hexagonal gallium monotelluride [P6$_{3}$/mmc, No. 194], substitutional Pd on the Ga site, 1 in every 16 substituted by MACE-MPA-0 (machine-learned potential) (remark: doubtful: it includes the strain energy of another functional's geometry) → substitution energy 0.58 eV
trigonal Ta$_{2}$NbCN$_{2}$ [P3m1, No. 156], substitutional Mo on the Nb site, 1 in every 4 substituted by r2SCAN+SOC → substitution energy 0.44 eV
HfSnS3Se [P-1], P substituting for Se, 1 in 4 by rVV10 → substitution energy 1.91 eV
orthorhombic CdSnPAs [I2$_{1}$2$_{1}$2$_{1}$, No. 24], substitutional Ge on the As site, 1 in every 10 substituted by HSE06 → substitution energy 1.55 eV